* Cu₄NiPt₅ [P4/mmm, no. 123]: DFT-LDA N(E) within ~0.2 eV of E_F 1.055 states/eV per atom, spin polarization P close to the Fermi level -14.89 %, largest single-site spin moment (m_max) 0.630 μ_B
* Nb3WSe6 [R3]: HSE06 hybrid DFT (remark: doubtful: the average over energy may be far from the value at the Fermi level itself, and can even change the other way) N(E) within ~0.2 eV of E_F 0.506 states/eV per atom
* GeZn₂ [Fm-3m, no. 225]: MACE-MPA-0 (machine-learned potential) heat of formation 0.06 eV per atom
* Ba₂F₁₂HfZr [C222, no. 21], under biaxial strain of +1.5% in the (100) plane, other dimensions fixed: r2SCAN meta-GGA (remark: doubtful) CBM effective mass 8.38 mₑ
* Co₄TaW [P-3m1, no. 164]: PET-OMat-S (machine-learned potential) elastic constant C44 79.05 GPa, VRH Poisson's ratio 0.303, longitudinal acoustic velocity (polycrystalline average) 5.150 km/s, polycrystalline shear wave velocity 2.739 km/s, elastic Debye temperature θ_D 394.1 K
* Ni3InSnS2 [R-3m]: vdW-DF3-opt2 N(E) within ~0.2 eV of E_F 0.522 states/eV per atom
* CoSi₂Zr₂ [Immm, no. 71]: r2SCAN meta-GGA N(E) within ~0.2 eV of E_F 0.553 states/eV per atom
* Al₂Cu₃Zn [Imma, no. 74]: SevenNet-l3i5 (machine-learned potential) (remark: doubtful: it relaxed to a cell whose proportions differ from the given one's by over 8%) heat of formation -0.18 eV per atom